According to r2SCAN, Ag15Cl3P4S16 [No. 220] has a density ρ of 4.73 g/cm^3.
According to r²SCAN+rVV10, AsSb2SeSn4 [No. 42] has a density ρ of 6.66 g/cm^3.
According to r2SCAN, AgCr2S4 [No. 12] (remark: elastically unstable) has a density ρ of 4.39 g/cm^3.
At the r2SCAN level, AgF6InPd [No. 102] shows a density ρ of 5.41 g/cm^3.
At the r2SCAN level, Au5Ge2La [No. 71] shows a density ρ of 13 g/cm^3.
According to r2SCAN, Ba5Ga2 [No. 72] has a density ρ of 4.67 g/cm^3.
According to r2SCAN, Pd3Se2 [No. 15] (remark: elastically unstable) has a density ρ of 9.05 g/cm^3.
At the r2SCAN level, O6PtSr2Zn [No. 87] shows a density ρ of 7.12 g/cm^3.
According to r2SCAN, CoFeP2V2 [No. 26] has a density ρ of 6.83 g/cm^3.
According to r2SCAN, AuOP2Y2 [No. 12] (remark: elastically unstable) has a density ρ of 6.70 g/cm^3.
Measurements on La (Im-3m) find a density of 5.98 g/cm³ (γ). At the r2SCAN level, La [No. 229] (remark: elastically unstable) shows a density ρ of 6.03 g/cm^3.
According to r²SCAN+U, Sr4GaMoO8 [Cmmm] has a density ρ of 5.56 g/cm^3.
According to r2SCAN, LaZrFe10 [Pmmm] has a density ρ of 7.38 g/cm^3.
In the lab, O4ScV (I41/amd) shows a density of 3.6 g/cm³. At the r2SCAN level, O4ScV [No. 12] shows a density ρ of 3.49 g/cm^3.
At the r2SCAN level, antiperovskite Fe3RhN [Pm-3m] (remark: elastically unstable) shows a density ρ of 8.36 g/cm^3.
According to r2SCAN, Ag3Ba2In4Pt [No. 115] has a density ρ of 7.86 g/cm^3.